DFT results

We ran r2SCAN+rVV10 on non-crystalline 75ZrO2·25BaO (remark: a learned potential made the glass) and found that its Cahill-Pohl minimum thermal conductivity at 300 K is 0.86 W/(m K), its Cahill-Pohl minimum thermal conductivity at high temperature is 0.94 W/(m K), its longitudinal speed of sound is 4.89 km/s and its transverse speed of sound is 2.63 km/s.
We ran r2SCAN+rVV10 on non-crystalline 85.1HfO2·6.4Lu2O3·8.5TiO2 (remark: a learned potential made the glass) and found that its harmonic heat capacity (100 K) is 0.118 J/(g K), its harmonic heat capacity (150 K) is 0.176 J/(g K), its harmonic heat capacity (200 K) is 0.222 J/(g K), its harmonic heat capacity (250 K) is 0.256 J/(g K), its harmonic heat capacity (300 K) is 0.281 J/(g K) and its harmonic heat capacity (400 K) is 0.313 J/(g K).